DFT results

Task: estimate the DFT-PBEsol result for AlWNbTi (No. 216).
Answer: bulk modulus B 184 GPa

Q: What does mBEEF give for the point defect Hg_Al in Al4RhSrSi2 (No. 123) (substituted fraction x = 1/16) (remark: doubtful: it includes the strain energy of another functional's geometry)?
A: The substitution energy E_sub is 1.1 eV.

Q: What does r²SCAN+SOC give for HfCuSn (P63mc)?
A: The D(E) averaged from about 0.4 eV below to about 0.4 eV above EF is 0.341 states/eV per atom.

Q: What does DFT-r2SCAN give for Ta3ZnC2 (P63/mmc)?
A: The unit cell dimension a is 3.142 Å and the length of lattice vector c is 18.57 Å.